DFT results

Co3 Ni1 Pt4 (space group I4/mmm) was studied in r2SCAN, where its DOS at EF equals 0.77 per eV per atom. Within r2SCAN, Gd5 Sn3 (space group P63/mcm) is found to have a Gd 5d orbital occupancy per atom of 2.1, an occupied Gd 5d band centre relative to EF of -1.57 eV, a Gd 4f orbital occupancy per atom of 7.0, an occupied Gd 4f band centre relative to EF of -5.55 eV, a Sn 5s orbital occupancy per atom of 1.3 and an occupied Sn 5s band centre relative to EF of -7.15 eV. LaMn2CmO6 (space group Pmc21) was studied in r2SCAN+U, where its effective mass of electrons equals 1.00 mₑ. C18H17NO4 (space group P21) was studied in r2SCAN+rVV10, where its EFG tensor eigenvalue Vzz for N equals -8.13 ×10²¹ V/m², its (Vxx − Vyy)/Vzz at the N site equals 0.08, its abs(CQ) for N equals 4.02 MHz and its highest nuclear quadrupole resonance frequency of nitrogen equals 3.09 MHz. C4H6LiN3O6 (space group P-1) was studied in r2SCAN+rVV10, where its avg. Bader vol. (Li) equals 3.2 Å^3, its avg. Bader vol. (C) equals 6.3 Å^3, its avg. Bader vol. (O) equals 16.2 Å^3, its avg. Bader vol. (N) equals 12.7 Å^3 and its avg. Bader vol. (H) equals 1.9 Å^3. Ag1 Ti1 Zn4 (space group P4/mmm) was studied in r2SCAN, where its color coordinate L* equals 79, its colour parameter a* equals 0.00, its CIELAB b* equals -3 and its C* equals 3. Hf1 Ir2 Pd1 (space group P4/mmm) was studied in r2SCAN, where its avg. Bader vol. (Hf) equals 11.2 Å^3, its avg. Bader vol. (Ir) equals 17.7 Å^3 and its avg. Bader vol. (Pd) equals 15.0 Å^3. As2 Ba1 Hg1 K2 (space group Pmc21) was studied in r2SCAN+rVV10, where its αs (opaque sample) equals 66 %, its visible transmittance T_vis at a film thickness of 10 nm equals 42 %, its width of the hyperbolic frequency range equals 0.00 eV and its mean imaginary dielectric constant ε₂ due to interband transitions at wavelengths of 800 to 2500 nm equals 2.9. Within r2SCAN, Ca6 In1 Ir2 (space group Immm) is found to have an avg. Bader vol. (Ca) of 17.6 Å^3, an avg. Bader vol. (Ir) of 46.5 Å^3 and an avg. Bader vol. (In) of 55.4 Å^3. Dy1 Na1 Se2 (space group R-3m) was studied in r2SCAN+rVV10, where its shear modulus equals 30.3 GPa, its Young's modulus equals 74.2 GPa, its Poisson ratio equals 0.22, its volumetric mass density equals 5.70 g/cc, its bulk modulus equals 43.9 GPa and its universal anisotropy index (5G_V/GR + KV/KR − 6) equals 0.43. Within r2SCAN, Ag5 F8 Sc1 (space group C2) is found to have a stiffness coefficient c46 of -0.6 GPa. Al4 Ir1 La2 Pt3 (space group P-4m2) was studied in r2SCAN, where its average La Bader charge equals 1.62 e, its average Ir Bader charge equals -2.09 e, its average Pt Bader charge equals -2.82 e and its average Al Bader charge equals 1.83 e. Within r2SCAN, Hf1 P1 Ti2 (space group Cmcm) is found to have an E_form of -0.94 eV per atom. Within HSE06, ZnPt12O16 (space group Fm-3) is found to have a calculated band-gap energy (incl. SOC) of 0.00 eV. Within r2SCAN+SOC, Br2 F1 La1 (space group R3m) is found to have a r2SCAN+SOC band gap of 3.95 eV. YZr2Cu (space group P4mm) was studied in r2SCAN, where its V/N equals 22.4 A^3/atom.